DFT results

When a (001)-oriented rock-salt MgO/CaO superlattice (3 and 1 cation planes in turn, stress-free, space group P4/mmm, pseudocubic axes a ≤ b, single domain at 0 K and fixed strain) is calculated with PBEsol (remark: not checked against measurements; r2SCAN+rVV10 misses the rise in permittivity seen in real (Be,Mg)O films), the average static dielectric constant is 16.7, the out-of-plane static relative permittivity is 14.8, the εs along a is 17.6, the static relative permittivity along the b axis is 17.6 and the static relative permittivity along the c axis is 14.8.
When perovskite CaHfO3 ((001) film at 0% biaxial strain, space group Pnma, pseudocubic axes a ≤ b, single domain at 0 K and fixed strain) is calculated with PBEsol (remark: not checked against measurements; functionals give different space groups), the average static dielectric constant is 30.9, the static out-of-plane permittivity is 25.6, the εs along a is 25.3, the static relative permittivity along the b axis is 41.7 and the static relative permittivity along the c axis is 25.6.
We ran HSE06 on Sr+Mo co-substituted ZrO2 with the tetragonal P42/nmc structure (cation-site fractions: 6.25% Sr, 6.25% Mo) (fully relaxed Zr28Sr2Mo2O64 supercell, one special quasi-random structure) (remark: the same calculation in r2SCAN+rVV10 missed its lab check) and found that its mean strain-clamped static permittivity, electronic plus ionic is 38.8, its minimum principal value of the static relative permittivity tensor at fixed strain is 24.9, its intermediate principal static dielectric constant (strain-clamped) is 44.9 and its ε_max^S (static, largest principal value) is 46.8.
When perovskite SrHfO3 containing 1 Sr vacancy and 2 interstitial H per 8 formula units (most stable configuration found, fully relaxed, Pm symmetry, pseudocubic a ≤ b ≤ c, clamped single-domain values at 0 K) is calculated with LDA (remark: the same calculation in r2SCAN+rVV10 missed its lab check), the average static dielectric constant is 26.4, the εs along a is 26.9, the static relative permittivity along the b axis is 26.6 and the static relative permittivity along the c axis is 25.6.
When an anatase cell of 8 TiO2 units with 1 of its titanium atoms replaced by silicon ((001)-oriented film under +2% biaxial strain, space group P-42m, axes of the ideal anatase cell with a ≤ b, single domain, 0 K, constant strain) is calculated with r2SCAN+rVV10 with PBEsol's Born charges and ε∞ (remark: this method missed its lab check), the average static dielectric constant is 73.5, the static out-of-plane permittivity is 23.0, the εs along a is 98.7, the static relative permittivity along the b axis is 98.7 and the static relative permittivity along the c axis is 23.0.
We ran LDA on perovskite SrTiO3 with 1 Sc substituting for Ti and 1 H interstitial per 4 formula units (stress-free P1 cell, most stable ordering found, pseudocubic frame with a ≤ b ≤ c, single-domain state at 0 K, strain held fixed) (remark: the same calculation in r2SCAN+rVV10 missed its lab check; functionals disagree over twofold along one direction; the cell is polar, so this may be a frozen ferroelectric's response; omits the quantum motion that keeps real SrTiO3 non-polar) and found that its average static dielectric constant is 71.6, its εs along a is 59.1, its static relative permittivity along the b axis is 120 and its static relative permittivity along the c axis is 36.1.
When Pca2₁ Hf0.5Zr0.5O2 with 3.12% Ca on cation sites, compensated by vacancies on 1.56% of O sites ((111) film, 0% epitaxial strain, one Zr16Hf15CaO63 SQS supercell) is calculated with r2SCAN+rVV10 (remark: not checked against measurements), the mean strain-clamped static permittivity, electronic plus ionic is 23.1, the film k value (static, out-of-plane, fixed strain) is 23.4, the average ion-clamped dielectric constant ε∞ is 4.83, the κ along the long axis a (static, fixed strain) is 20.0, the static relative permittivity εr along the b axis at constant strain is 24.4 and the low-frequency dielectric constant along [001], the polar axis, at constant strain is 24.8.
When polar orthorhombic (Pca21) Hf0.5Zr0.5O2 with Al on 3.12% of the cation sites and F on 1.56% of the anion sites (stress-free, one quasi-random Zr16Hf15AlO63F cell) is calculated with PBEsol, the mean strain-clamped static permittivity, electronic plus ionic is 24.1, the κ along the long axis a (static, fixed strain) is 20.7, the static relative permittivity εr along the b axis at constant strain is 26.3 and the low-frequency dielectric constant along [001], the polar axis, at constant strain is 25.1.
When HfO2, polar orthorhombic Pca21 structure, O sublattice 1.56% vacant with no charge compensation ((111) thin film biaxially strained by -2%, Hf32O63 simulation cell) is calculated with r2SCAN (remark: not checked against measurements), the mean strain-clamped static permittivity, electronic plus ionic is 20.5, the film k value (static, out-of-plane, fixed strain) is 22.1, the average ion-clamped dielectric constant ε∞ is 4.88, the κ along the long axis a (static, fixed strain) is 18.3, the static relative permittivity εr along the b axis at constant strain is 22.1 and the low-frequency dielectric constant along [001], the polar axis, at constant strain is 21.2.
We ran HSE06 on tetragonal (P42/nmc) HfO2 with Ta on 6.25% of the cation sites and N on 3.12% of the anion sites (stress-free, one quasi-random Hf30Ta2O62N2 cell) (remark: the same calculation in r2SCAN+rVV10 missed its lab check; the tetragonal cell is distorted, and is tetragonal only on average) and found that its mean strain-clamped static permittivity, electronic plus ionic is 27.5, its minimum principal value of the static relative permittivity tensor at fixed strain is 17.7, its intermediate principal static dielectric constant (strain-clamped) is 24.4 and its ε_max^S (static, largest principal value) is 40.3.
We ran LDA on monoclinic (P21/c) HfO2 with Mg on 3.12% of the cation sites and compensating vacancies on 1.56% of the O sites (clamped to the polar phase's (001) plane at +2% biaxial strain, in its own lowest orientation, one quasi-random Hf31MgO63 cell) (remark: not checked against measurements) and found that its mean strain-clamped static permittivity, electronic plus ionic is 17.1, its low-frequency clamped dielectric constant normal to the film, long and twofold axes in-plane is 19.4, its average ion-clamped dielectric constant ε∞ is 4.89, its minimum principal value of the static relative permittivity tensor at fixed strain is 14.4, its intermediate principal static dielectric constant (strain-clamped) is 17.4 and its ε_max^S (static, largest principal value) is 19.4.
We ran HSE06 on lanthanum- and germanium-doped Pca2_1 ZrO2 with the two dopants on 6.25% and 3.12% of the cation sites respectively and 1.56% of the O sites vacant for charge compensation (fully relaxed Zr29La2GeO63 supercell, one special quasi-random structure) (remark: the polar phase is strongly distorted) and found that its mean strain-clamped static permittivity, electronic plus ionic is 28.5, its κ along the long axis a (static, fixed strain) is 24.9, its static relative permittivity εr along the b axis at constant strain is 28.6 and its low-frequency dielectric constant along [001], the polar axis, at constant strain is 32.1.
We ran r2SCAN+rVV10 on Pca2₁ HfO2 with 6.25% Eu on cation sites, compensated by vacancies on 1.56% of O sites (fully relaxed Hf30Eu2O63 supercell, one special quasi-random structure) and found that its mean strain-clamped static permittivity, electronic plus ionic is 21.3, its κ along the long axis a (static, fixed strain) is 18.9, its static relative permittivity εr along the b axis at constant strain is 22.6 and its low-frequency dielectric constant along [001], the polar axis, at constant strain is 22.5.
When aluminum–titanium co-doped tetragonal Hf0.5Zr0.5O2 (P42/nmc), on 12.5% and 6.25% of cation sites respectively, with 3.12% of O sites vacant as compensation (fully relaxed Hf13Zr13Al4Ti2O62 supercell, one special quasi-random structure) is calculated with r2SCAN+rVV10 (remark: this method missed its lab check; the tetragonal cell is distorted, and is tetragonal only on average), the mean strain-clamped static permittivity, electronic plus ionic is 32.5, the minimum principal value of the static relative permittivity tensor at fixed strain is 19.4, the intermediate principal static dielectric constant (strain-clamped) is 37.5 and the ε_max^S (static, largest principal value) is 40.6.
When P21/c-phase HfO2 with 6.25% of cation sites Y, 3.12% of cation sites Si and 1.56% of O sites vacant to compensate charge (fully relaxed Hf29Y2SiO63 supercell, one special quasi-random structure) is calculated with r2SCAN+rVV10, the mean strain-clamped static permittivity, electronic plus ionic is 17.1, the minimum principal value of the static relative permittivity tensor at fixed strain is 14.6, the intermediate principal static dielectric constant (strain-clamped) is 17.3 and the ε_max^S (static, largest principal value) is 19.5.
We ran PBEsol on Dy-doped tetragonal (P42/nmc) ZrO2 with Dy on 18.8% of cation sites and compensating vacancies on 4.69% of O sites (fully relaxed Zr26Dy6O61 supercell, one special quasi-random structure) (remark: the same calculation in r2SCAN+rVV10 missed its lab check; the tetragonal cell is distorted, and is tetragonal only on average; nearer to cubic than to tetragonal) and found that its mean strain-clamped static permittivity, electronic plus ionic is 35.6, its minimum principal value of the static relative permittivity tensor at fixed strain is 33.4, its intermediate principal static dielectric constant (strain-clamped) is 35.7 and its ε_max^S (static, largest principal value) is 37.7.
We ran r2SCAN+rVV10 with PBEsol's Born charges and ε∞ on Sc/Ta-substituted SrHfO3 in the perovskite structure (1 Hf-site Sc and 1 Hf-site Ta per 8 f.u.) (lowest arrangement found, stress-free, space group P-1, pseudocubic axes a ≤ b ≤ c, single domain at 0 K and fixed strain) (remark: this method missed its lab check) and found that its average static dielectric constant is 30.0, its εs along a is 28.9, its static relative permittivity along the b axis is 30.8 and its static relative permittivity along the c axis is 30.3.
We ran r2SCAN+rVV10 on Pb-doped tetragonal (P42/nmc) Hf0.5Zr0.5O2 with Pb on 6.25% of cation sites and compensating vacancies on 3.12% of O sites (fully relaxed Hf15Zr15Pb2O62 supercell, one special quasi-random structure) (remark: this method missed its lab check; the tetragonal cell is distorted, and is tetragonal only on average) and found that its mean strain-clamped static permittivity, electronic plus ionic is 28.0, its minimum principal value of the static relative permittivity tensor at fixed strain is 24.9, its intermediate principal static dielectric constant (strain-clamped) is 27.7 and its ε_max^S (static, largest principal value) is 31.4.
We ran r2SCAN+rVV10 with PBEsol's Born charges and ε∞ on GdScO3 crystallized in a perovskite lattice (single-domain (001) film, 0% biaxial epitaxial strain, Pnma, apc ≤ bpc, at 0 K and constant strain) (remark: not checked against measurements; functionals give different space groups) and found that its average static dielectric constant is 24.5, its static out-of-plane permittivity is 23.3, its εs along a is 23.1, its static relative permittivity along the b axis is 27.1 and its static relative permittivity along the c axis is 23.2.
When Ga-doped tetragonal (P42/nmc) ZrO2 with Ga on 6.25% of cation sites and compensating vacancies on 1.56% of O sites (epitaxially strained to the (111) plane of the polar phase at -3% biaxial strain, in its own lowest-energy orientation, single Zr30Ga2O63 SQS) is calculated with r2SCAN (remark: the same calculation in r2SCAN+rVV10 missed its lab check; the tetragonal cell is distorted, and is tetragonal only on average), the mean strain-clamped static permittivity, electronic plus ionic is 29.5, the out-of-plane static dielectric constant (constant strain, fourfold axis ~55° from the surface normal) is 31.8, the minimum principal value of the static relative permittivity tensor at fixed strain is 17.8, the intermediate principal static dielectric constant (strain-clamped) is 31.7 and the ε_max^S (static, largest principal value) is 39.1.
We ran LDA on a rock-salt MgO supercell with 1 of its 16 Mg atoms replaced by Be ((001) film at -2% biaxial strain, space group Cm, pseudocubic axes a ≤ b, single domain at 0 K and fixed strain) (remark: the same calculation in r2SCAN+rVV10 missed its lab check; r2SCAN+rVV10 misses the rise in permittivity seen in real (Be,Mg)O films) and found that its average static dielectric constant is 10.6, its static out-of-plane permittivity is 12.0, its εs along a is 9.88, its static relative permittivity along the b axis is 9.88 and its static relative permittivity along the c axis is 12.0.
We ran r2SCAN+rVV10 on P21/c-phase HfO2 with 12.5% of cation sites Y, 6.25% of cation sites Si and 3.12% of O sites vacant to compensate charge (fully relaxed Hf26Y4Si2O62 supercell, one special quasi-random structure) and found that its mean strain-clamped static permittivity, electronic plus ionic is 16.3, its minimum principal value of the static relative permittivity tensor at fixed strain is 14.3, its intermediate principal static dielectric constant (strain-clamped) is 16.9 and its ε_max^S (static, largest principal value) is 17.8.
When monoclinic (P21/c) HfO2 with In on 6.25% of the cation sites and compensating vacancies on 1.56% of the O sites (stress-free, one quasi-random Hf30In2O63 cell) is calculated with LDA, the mean strain-clamped static permittivity, electronic plus ionic is 17.2, the minimum principal value of the static relative permittivity tensor at fixed strain is 14.2, the intermediate principal static dielectric constant (strain-clamped) is 17.9 and the ε_max^S (static, largest principal value) is 19.4.
We ran LDA on Sc-substituted rutile TiO2 (8-f.u. supercell, 2 Sc_Ti, 1 oxygen vacancy) (MoO2-clamped (101) epitaxial film, most stable arrangement identified, space group P1, ideal rutile axis convention, fixed-strain monodomain values at 0 K) (remark: the same calculation in r2SCAN+rVV10 missed its lab check; undoped rutile TiO2 comes out much too soft) and found that its average static dielectric constant is 42.1, its static out-of-plane permittivity is 36.5, its εs along a is 41.7, its static relative permittivity along the b axis is 45.8 and its static relative permittivity along the c axis is 38.9.